1. high-pressure VPP: r2SCAN+U density 3.43 g/cm³, energy above competing phases 7 meV/atom
2. CoYC (space group Cmcm, orthorhombic), ISPIN = 1: r2SCAN density 6.02 g/cm³, cohesive energy 5.68 eV/atom, states at Fermi level 0.569 per eV per atom
3. PbPtO2 (space group Imma): r2SCAN+rVV10 density 11.91 g/cm³, energy above competing phases 12 meV/atom, cohesive energy 4.66 eV/atom
4. Bi5TiLa3 (space group P63/mcm, hexagonal): r2SCAN density 9.26 g/cm³, cohesive energy 4.04 eV/atom, states at Fermi level 0.335 per eV per atom
5. Al2C (space group R-3m, rhombohedral): r2SCAN+D4 density 3.00 g/cm³, states at Fermi level 0.243 per eV per atom
6. Ta5N6 (space group P63/mcm, hexagonal): r2SCAN density 13.53 g/cm³, energy above competing phases 18 meV/atom, cohesive energy 7.54 eV/atom, states at Fermi level 0.35 per eV per atom
7. ZnMgSi2As4 (space group I-4, tetragonal): r2SCAN density 4.12 g/cm³, energy above competing phases 14 meV/atom, cohesive energy 3.34 eV/atom
8. MnMg3O4 (space group R-3m, rhombohedral): r2SCAN+U density 4.10 g/cm³, energy above competing phases 13 meV/atom
9. antiferroelectric orthorhombic lead hafnate: r2SCAN density 10.22 g/cm³, energy above competing phases 19 meV/atom, cohesive energy 6.30 eV/atom
10. GaGe2Si4As (space group I-4): r2SCAN density 3.90 g/cm³, energy above competing phases 128 meV/atom, cohesive energy 4.00 eV/atom
11. BaTeF6 (space group P-1, triclinic): r2SCAN+rVV10 density 5.41 g/cm³, cohesive energy 4.31 eV/atom
12. Si3B11 (space group Cm): r2SCAN density 2.45 g/cm³, cohesive energy 5.87 eV/atom, states at Fermi level 0.21 per eV per atom
13. CsCl-type YSb (space group Pm-3m): r2SCAN+rVV10 density 6.45 g/cm³, energy above competing phases 438 meV/atom, cohesive energy 4.54 eV/atom, states at Fermi level 0.52 per eV per atom [observed: YSb (Fm-3m): cohesive energy 911 kJ/mol (heats of formation); YSb (cubic, Fm-3m): density 5.97 g/cm³]
14. SrCaOs6Pt2Sb24 (space group R-3): r2SCAN density 9.20 g/cm³, energy above competing phases 0 meV/atom, cohesive energy 4.00 eV/atom
15. vanadium(V) oxide (space group Cmm2, orthorhombic): r2SCAN+U+rVV10 density 3.55 g/cm³, energy above competing phases 37 meV/atom [observed: V2O5 (shcherbinaite, Pmmn): density 3.36 g/cm³ (synthetic)]
16. NbZr6N8 (space group P63/mmc, hexagonal): r2SCAN density 6.70 g/cm³, energy above competing phases 56 meV/atom, cohesive energy 7.00 eV/atom, states at Fermi level 0.33 per eV per atom
17. Ni2Al2O7 (space group C2/m): r2SCAN density 3.88 g/cm³, energy above competing phases 38 meV/atom, cohesive energy 5.26 eV/atom
18. indium(III) sulfide (space group R-3m, rhombohedral): r2SCAN density 4.62 g/cm³, energy above competing phases 41 meV/atom, cohesive energy 3.46 eV/atom [observed: In2S3 (I41/amd): density 4.63 g/cm³, cohesive energy 3.45 eV per atom (heats of formation)]
19. ThYH4 (space group P4/mmm, tetragonal): r2SCAN density 7.08 g/cm³, energy above competing phases -2 meV/atom, cohesive energy 3.92 eV/atom, states at Fermi level 0.22 per eV per atom
20. Ti6O (space group P-31c, trigonal): r2SCAN density 4.73 g/cm³, energy above competing phases -12 meV/atom, cohesive energy 5.31 eV/atom, states at Fermi level 0.53 per eV per atom
21. ReWTa2 (space group P4/mmm, tetragonal): r2SCAN density 18.48 g/cm³, energy above competing phases 10 meV/atom, cohesive energy 8.12 eV/atom, states at Fermi level 0.33 per eV per atom
22. Bi2NbHf (space group Amm2, orthorhombic): r2SCAN+D4 density 12.30 g/cm³, energy above competing phases 77 meV/atom, states at Fermi level 0.40 per eV per atom
23. Au4Ag4V (space group I4/mmm, tetragonal): r2SCAN density 13.58 g/cm³, cohesive energy 3.35 eV/atom, states at Fermi level 0.489 per eV per atom
24. BeLiN (space group R3m, rhombohedral): vdW-DF3-opt2 density 2.04 g/cm³, energy above competing phases 31 meV/atom
25. Sb4Se3 (space group R-3m, rhombohedral): rev-vdW-DF2 density 6.05 g/cm³, energy above competing phases 2 meV/atom, states at Fermi level 0.03 per eV per atom
26. CaTl4Te3 (space group I4/mcm, tetragonal): r2SCAN+rVV10 density 8.06 g/cm³, energy above competing phases 13 meV/atom, cohesive energy 3.10 eV/atom
27. AlZnSbTe (space group R3m, rhombohedral): r2SCAN density 4.88 g/cm³, energy above competing phases 9 meV/atom, cohesive energy 2.88 eV/atom
28. ZrPo2Te3 (space group Cmcm): optB88-vdW density 6.84 g/cm³, energy above competing phases 34 meV/atom, states at Fermi level 0.07 per eV per atom
29. SrGa2As2 (space group P63/mmc): r2SCAN density 5.13 g/cm³, energy above competing phases 13 meV/atom, cohesive energy 3.42 eV/atom [observed: SrGa2As2 (monoclinic, P2/m): density 5.175 g/cm³ (200 K, X-ray density)]
30. BePd2S3 (space group C2/m): r2SCAN density 4.73 g/cm³, energy above competing phases 70 meV/atom, cohesive energy 4.11 eV/atom
31. Co6Mn2TiSi3 (space group Immm, orthorhombic): r2SCAN density 7.38 g/cm³, energy above competing phases -1 meV/atom, cohesive energy 5.02 eV/atom, states at Fermi level 0.22 per eV per atom
32. Y2HPO2 (space group Cmcm): r2SCAN+D4 density 4.55 g/cm³